Calculated properties

[ωB97X-D3(BJ)] protolytic elimination of HCl from TaCl₅ + CH₃OH to form Ta(CH₃O)Cl₄ in the gas phase: length of the new tantalum–oxygen bond in the first reaction product = 1.84 angstrom, Mayer bond index for the Ta-O bond formed in the first product = 1.25, q_Hirshfeld(Ta) in product 1 = 0.65 e, H-Cl bond length in the second product (bond formed by the reaction) = 1.28 angstrom, H-Cl Mayer BO (bond formed, product 2) = 0.99
[ωB97X-D3(BJ)] gaseous TaO(NH2)⁺, doublet, cation of: amidooxotantalum: Ta–O separation = 1.669 angstrom, Ta–N separation = 1.900 angstrom, N–Ta–O interatomic angle = 100 degrees
[ωB97X-D3(BJ)] gaseous Ta(O)H2⁻, singlet, anion of: dihydridooxotantalum (remark: a ground state's spin is unsure): Ta–O separation = 1.733 angstrom, Ta–H distance (center to ligand) = 1.863 angstrom, H–Ta–H valence angle = 135 degrees, H–Ta–O interatomic angle = 112 degrees
[B3LYP-D4/C-PCM] the second transition state in the aqueous cleavage of the Ta-O bond of TaO(OH)2-OTaO(OH)2 (a cluster model of Ta2O5) by HF, 3 further explicit waters, etchant at 1 mol/L, a path on which the metal first binds the new group; at this point: 2 H transfers: Ta–O_LG distance (LG: leaving group) = 2.014 angstrom, unsigned wavenumber of the imaginary mode = 456 1/cm
[ωB97X-D3(BJ)] gaseous Ta(O)Me, name: methyloxotantalum: Ta–O separation = 1.696 angstrom, Ta–C separation = 2.122 angstrom, C–Ta–O interatomic angle = 107 degrees
[ωB97X-D3(BJ)] protonolysis reaction TaCl₅ + CH₃CH(CH₃)OH → Ta(CH₃CH(CH₃)O)Cl₄ + HCl in the gas phase: length of the new tantalum–oxygen bond in the first reaction product = 1.82 angstrom, Mayer bond index for the Ta-O bond formed in the first product = 1.33, q_Hirshfeld(Ta) in product 1 = 0.67 e, H-Cl bond length in the second product (bond formed by the reaction) = 1.28 angstrom, H-Cl Mayer BO (bond formed, product 2) = 0.99
[ωB97X-D3(BJ)] gaseous TaO(NH2)3, name: triamidooxotantalum: Ta–O separation = 1.719 angstrom, Ta–N distance (center to ligand) = 1.997 angstrom, N–Ta–N valence angle = 111 degrees, N–Ta–O interatomic angle = 108 degrees
[ωB97X-D3(BJ)] gaseous Ta(OH)3⁺, doublet, cation of: trihydroxotantalum: Ta–O distance (center to ligand) = 1.828 angstrom, O–Ta–O valence angle = 120 degrees
[ωB97X-D3(BJ)] gaseous TaOF⁺, doublet, cation of: fluorooxotantalum: Ta–O separation = 1.664 angstrom, Ta–F separation = 1.812 angstrom, F–Ta–O interatomic angle = 105 degrees
[B3LYP-D4/C-PCM] the intermediate in the aqueous cleavage of the Ta-O bond of TaO(OH)2-OTaO(OH)2 (a cluster model of Ta2O5) by Cl⁻, 3 further explicit waters, etchant at 1 mol/L, a path on which the metal first binds the new group; at this point: with the bond whole and a new group other than water on the metal: Ta–O_LG distance (LG: leaving group) = 2.183 angstrom, interatomic distance between Ta and Cl in the new bond = 2.702 angstrom, angle θ between the newly formed bond and the bond to the leaving group (LG) = 80 degrees